| formula | space group | case | method | remark | result |
|---|---|---|---|---|---|
| Ga vacancy near the interface between Al<sub>2</sub>SiO<sub>5</sub> and GaN(0001) | - | 3.5 Å into the GaN from interface 1, the Ga face, (0001), of GaN against Al2SiO5 | TASK | one site in one model; a metastable level in HSE06; the same calculation in HSE06 missed its lab check | ε(0/-1) − E<sub>VBM</sub>, GaN 0.98 eV; ε(-1/-2) − E<sub>VBM</sub>, GaN 1.36 eV |
| Si on As's site with added H near the interface of Al2O3 on As-terminated In0.5Ga0.5As(001) | - | 3.8 Å into the In0.5Ga0.5As from interface 1, the upper As-terminated (001) face of In0.5Ga0.5As against Al2O3 | HSE06 | one site in one model; the passivant doesn't stay bonded at the defect; its depth differs with its charge | spin-only total magnetic moment of the supercell, charge state -2 0.00 μB |
| w-AlN | - | complex of a Ge atom occupying an Al lattice site and a Zn atom occupying an Al lattice site, charge -1, spin 1/2, about C1 symmetry, nucleus: N with 3 Al at 1.87 to 1.89 Å and 1 Ge at 2.00 Å, 2.0 Å from the atom with the most spin | DD-PBE0 on HSE06 geometries | this charge is never the stable one | isotropic ¹⁴N hfcc 72.1 MHz; axial part b of the ¹⁴N hyperfine interaction (A∥ = a<sub>iso</sub> + 2b) 5.37 MHz; e²Qq/h (¹⁴N) 1.42 MHz; spin-up minus spin-down electron count in the atom's Voronoi cell 0.129 electrons |
| wurtzite GaN | P63mc | Cd on Ga's site next to Fe on Ga's site, charge -1, spin 5/2, about Cs symmetry, nucleus: N with 1 Fe at 1.90 Å, 2 Ga at 1.90 Å and 1 Cd at 2.19 Å, 1.9 Å from the atom with the most spin | DD-PBE0 on HSE06 geometries | - | isotropic ¹⁴N hfcc 5.98 MHz; axial part b of the ¹⁴N hyperfine interaction (A∥ = a<sub>iso</sub> + 2b) 0.81 MHz; e²Qq/h (¹⁴N) 0.65 MHz; spin-up minus spin-down electron count in the atom's Voronoi cell 0.232 electrons |
| C-type Sc<sub>2</sub>O<sub>3</sub> | - | migration of the Au interstitial, path: the lowest for long-range travel, charge +1 | PBEsol | a rival form or path lies close; not checked against measurements | lowest principal value of the migration dipole tensor, P<sub>saddle</sub> − ⟨P<sub>ground</sub>⟩ with the ground state averaged over its orientations (positive when it dilates the lattice) -2.1 eV; intermediate principal component of the activation elastic dipole, saddle point minus orientation-averaged ground state (positive if it expands the crystal) 8.4 eV; largest principal value of the saddle-point elastic dipole tensor relative to the orientationally averaged ground-state dipole tensor (positive for lattice expansion) 17.1 eV |
| O vacancy with 2 added F atoms near the amorphous HfO<sub>2</sub>/amorphous InGaZn<sub>4</sub>O<sub>7</sub> interface | - | 1.8 Å into the amorphous HfO2 from interface 1 | r2SCAN | one site in one model; the defect moves or rebonds away from this site; a lower structure may be missing; not checked against measurements | E<sub>bind</sub> (>0 if bound) with respect to 2 separate F_i at 4.1 Å inside a-HfO<sub>2</sub>, E<sub>F</sub> at the a-InGaZn<sub>4</sub>O<sub>7</sub> valence-band maximum 0.10 eV |
| a-InGaZnO (In:Ga:Zn = 2:1:3) | - | In atom (bonded to 5 O; 3.78 Å from the defect) at an O vacancy holding one H (charge +1; as H on metal; the missing O was bonded to 1 In, 1 Ga and 1 Zn; nearest metals Zn at 1.9 Å, In at 2.2 Å, In at 3.0 Å, Zn at 3.1 Å and Zn at 3.1 Å) | r2SCAN | such values missed their lab check, which had only other elements; a learned potential made the glass; includes a lasting rearrangement of the glass | ¹¹⁵In nuclear quadrupole coupling constant (C_Q) 412 MHz; EFG asymmetry parameter η 0.35 |
| SiHCl(CH<sub>2</sub>CH<sub>3</sub>)<sub>2</sub> + Zn(C<sub>2</sub>H<sub>5</sub>)<sub>2</sub> → SiH(CH<sub>2</sub>CH<sub>3</sub>)<sub>3</sub> + Zn(C<sub>2</sub>H<sub>5</sub>)Cl ligand-exchange transition state in the gas phase | - | singlet path | ωB97X-D3(BJ) | - | Zn-Cl distance (forming bond) 2.46 Å; Mayer bond order (MBO) of the Zn–Cl bond being formed 0.39 |
| K on Ti's site in amorphous Ti35Al15N50 | - | mean over sites | RPBE on r²SCAN geometries | not checked against measurements; a learned potential made the glass | site-substitution energy against elemental bulk K and Ti 3.52 eV |
| amorphous In-Zn oxide (In:Zn = 2:1) | - | O atom (bonded to 3 In and 1 Zn; to 2 In and 1 Zn without the defect; 3.04 Å from the defect) at an O vacancy (charge +2; the missing O was bonded to 3 In; nearest metals In at 2.1 Å, In at 2.5 Å, In at 2.8 Å, Zn at 3.0 Å and Zn at 3.3 Å) | HSE06 on r²SCAN geometries | such values missed their lab check; a learned potential made the glass; includes a lasting rearrangement of the glass; the sign means little, as η is near 1 | oxygen-17 quadrupolar coupling C_Q 2.01 MHz |
| ZnO(10-10) (wurtzite), fluorinated, 11.9 F per square nanometre | - | surface Zn atom (bonded to 3 F and O, and to Cl of the adsorbate; 1.4 Å below the adsorbate-free surface's top heavy atom) beside reacted SiH2Cl2 (split into ClFH2Si (with F from the slab, with no bond to the surface) and Cl (on Zn)), coverage 0.75 per nm² | PBEsol ΔSCF on r²SCAN+rVV10 geometries | its lab check passed, but had no case like this; the surface is metastable, as it has a lower form; its calibration, in a metal, may not carry over; other products may be lower | Zn 2p3/2 binding energy (referenced to the vacuum level of the adsorbate-free surface, calibrated to one measured line) 1028.47 eV |
| gas-phase oxidative addition of Cl2 to RhCl3 to form RhCl5 | - | - | PW6B95-D3(BJ)//ωB97X-D3(BJ) | the same calculation in ωB97M-V missed its lab check on activation energies; a ground state's spin is unsure; spin-contaminated | activation enthalpy at 298 K relative to the separated reactants on the singlet surface 35.6 kJ mol⁻¹ |
| alpha-CaF<sub>2</sub> | - | Re atom occupying a Ca lattice site | DD-RSH-CAM | - | closest rhenium–fluorine distance, charge state +1 2.14 Å; displacement of Re from the lattice site in charge state +1 0.00 Å; closest rhenium–fluorine distance, charge state 0 1.97 Å; displacement of Re from the lattice site in charge state 0 1.06 Å; closest rhenium–fluorine distance, charge state -1 2.07 Å; displacement of Re from the lattice site in charge state -1 1.16 Å |
| surface reaction CHC(O)CHCC_ads → CCCHC(C)O_ads + H_ads on single-crystal Rh(100) | - | - | r²SCAN+rVV10//rev-vdW-DF2 | not checked against measurements | reaction energy for separately adsorbed reactants and products -0.01 eV |
| indium gallium oxide (amorphous, 3 In per 1 Ga) | - | O atom (bonded to 1 In and 3 Ga at 1.89 to 2.16 Å), defect-free, quenched sample 5 | LAK on r²SCAN geometries | such values missed their lab check; a learned potential made the glass | oxygen-17 quadrupolar coupling C_Q 2.23 MHz |
| AbbA BccB-to-AbbA CaaC sliding transition of a parallel GaSe-type InTe bilayer | - | sites lettered from the bottom, anions in capitals | rev-vdW-DF2 | the same calculation in r2SCAN+rVV10 missed its lab check; sensitive to the choice of valence shells | shear soliton width (Frenkel-Kontorova model) 3.20 nm |
| indium gallium oxide (amorphous, 2 In per 1 Ga) | - | O atom (of a hydroxyl; neighbours Ga at 1.90 Å (which has 5 O), In at 2.08 Å (5 O); H at 0.987 Å; 0.99 Å from the defect) at interstitial H (charge +1; as a hydroxyl; nearest metals Ga at 2.5 Å, In at 2.7 Å, In at 2.8 Å, Ga at 3.1 Å and In at 3.1 Å) | r2SCAN | such values missed their lab check; a learned potential made the glass; includes a lasting rearrangement of the glass | oxygen-17 quadrupolar coupling C_Q 7.18 MHz; EFG asymmetry parameter η 0.66 |
| Al(111) (clean surface) | - | surface Al atom (bonded to 8 Al, and to C of the adsorbate; 0.3 Å above the adsorbate-free surface's top heavy atom) beside intact adsorbed hexafluorobutadiene, coverage 0.91 per nm² | r²SCAN on r²SCAN+rVV10 geometries | at best metastable, as a reacted form is lower | Bader charge on Al in the ground state 0.76 e; final-state partial charge on Al from Bader analysis, including the charge of the core hole -0.60 e |
| bare Si0.5Ge0.5(100), with buckled dimers (p(2×2)) | - | etch step SOCl2(g) → Cl (on 1 Si) + SOCl (on 1 Ge) (SOCl2 breaking its S-Cl bond), 1.22 nm² cell | r²SCAN+rVV10 | its k-points omit Γ, so the gap may be too wide; one random arrangement of the alloy | computed electronic gap of the starting thin slab model, counting surface states 0.57 eV; computed post-reaction thin-slab bandgap (products adsorbed, surface states included) 0.65 eV |
| C diffusion along the Σ11 (113)[1-10] symmetric tilt grain boundary in fcc Ir | - | - | r2SCAN | this method missed its lab check | carbon interstitial migration energy in the [1-10] direction 0.98 eV; carbon interstitial migration energy in the [33-2] direction 1.10 eV |
| N3 Nb4 | I4/mmm, No. 139 | migration of the F interstitial, at rest F takes a site of N and pushes that atom out, at the highest saddle for diffusion in three dimensions, F next to 4 Nb and 3 N, host N displaced off the lattice sites | r2SCAN | - | shortest F-Nb interatomic distance 2.03 Å; shortest F-N interatomic distance 2.21 Å; F–vacancy distance (vacancy on the nearest ideal N site) 1.25 Å; F hop length 2.27 Å |
| Ge-I | - | complex of a substitutional As atom and a substitutional P atom, net spin 0 μB at charge +2 and 1 μB at charge +1 | r2SCAN | the pair isn't bound at some charges | mass-weighted atomic displacement between the relaxed +2 and +1 charge states 2.97 amu^½ Å; largest atomic displacement between the +2 and +1 charge states 0.21 Å |
| bixbyite In<sub>2</sub>O<sub>3</sub> | - | complex of a Ga atom occupying an In lattice site and a N atom occupying an O lattice site, charge 0, spin 1/2, on the In site with 6 O at a mean 2.19 Å, about C1 symmetry | r²SCAN on HSE06 geometries | - | N↑ − N↓ summed over all Ga atoms -0.01 electrons; N↑ − N↓ summed over all In atoms 0.00 electrons; N↑ − N↓ summed over all N atoms 0.82 electrons; N↑ − N↓ summed over all O atoms 0.19 electrons |
| Al3 Cu2 | P-3m1, No. 164 | unsupported (11-20) film with a thickness of 0.2 nm, made, 1 atomic layer, 300 K, current along [0001] | RPBE on rescaled r²SCAN geometries | not checked against measurements | Sharvin conductance per width G<sub>Sh</sub>/W at a Fermi-level offset of -0.2 eV 3.73 G₀/nm; Sharvin conductance per width G<sub>Sh</sub>/W at a Fermi-level offset of -0.1 eV 3.72 G₀/nm; Sharvin conductance per width G<sub>Sh</sub>/W at a Fermi-level offset of +0.1 eV 2.85 G₀/nm; Sharvin conductance per width G<sub>Sh</sub>/W at a Fermi-level offset of +0.2 eV 2.38 G₀/nm |